Computed values

We ran r²SCAN+U on Li2Mn3Fe2O10 (Cm) (element: Li) and found that its energy relative to competing phases after complete removal of lithium is 113 meV atom⁻¹.